Simulation summary

| crystal | space group | method | result |
|---|---|---|---|
| tetragonal CaAgGa₃ | I4̄m2, No. 119 | PET-OMat-S (machine-learned potential) | elastic constant C44 27.13 GPa; Poisson's ratio (Hill average) 0.299; longitudinal speed of sound in a polycrystal 3.892 km/s; transverse speed of sound in a polycrystal 2.085 km/s; elastic Debye temperature 253.0 K |
| rhombohedral InGa₃BBi₅ | R3m, No. 160 | PET-OMat-S (machine-learned potential) | elastic constant C44 15.58 GPa; Poisson's ratio (Hill average) 0.306; longitudinal speed of sound in a polycrystal 2.878 km/s; transverse speed of sound in a polycrystal 1.521 km/s; elastic Debye temperature 158.7 K |
| trigonal Sc₂HfRu₂ | P3̄m1, No. 164 | MACE-MPA-0 (machine-learned potential) | elastic constant C44 64.46 GPa; Poisson's ratio (Hill average) 0.335; longitudinal speed of sound in a polycrystal 4.487 km/s; transverse speed of sound in a polycrystal 2.235 km/s; elastic Debye temperature 276.3 K |
| rhombohedral Cd₃HgS₂Te₂ | R3m, No. 160 | DFT (PBEsol) | elastic constant C44 12.12 GPa; Poisson's ratio (Hill average) 0.364; longitudinal speed of sound in a polycrystal 3.338 km/s; transverse speed of sound in a polycrystal 1.544 km/s; elastic Debye temperature 167.8 K |
| MgVGe | P4/nmm | PET-MAD-S 1.6 (machine-learned potential) | elastic constant C44 64.65 GPa; Poisson's ratio (Hill average) 0.281; longitudinal speed of sound in a polycrystal 5.637 km/s; transverse speed of sound in a polycrystal 3.108 km/s; elastic Debye temperature 402.4 K |
| Ta4V3 | P6/mmm | HSE06 hybrid DFT | elastic constant C44 73.08 GPa; Poisson's ratio (Hill average) 0.371; longitudinal speed of sound in a polycrystal 4.758 km/s; transverse speed of sound in a polycrystal 2.152 km/s; elastic Debye temperature 286.1 K |
| trigonal In₂Ga₃AlP₆ | P3m1, No. 156 | PET-MAD-S 1.6 (machine-learned potential) | elastic constant C44 33.67 GPa; Poisson's ratio (Hill average) 0.265; Vickers hardness (empirical estimate) 6.211 GPa; longitudinal speed of sound in a polycrystal 5.614 km/s; transverse speed of sound in a polycrystal 3.173 km/s; elastic Debye temperature 374.6 K |
| trigonal CaLaZn₃In | P3m1, No. 156 | MACE-MPA-0 (machine-learned potential) | elastic constant C44 27.52 GPa; Poisson's ratio (Hill average) 0.228; longitudinal speed of sound in a polycrystal 3.758 km/s; transverse speed of sound in a polycrystal 2.232 km/s; elastic Debye temperature 255.8 K |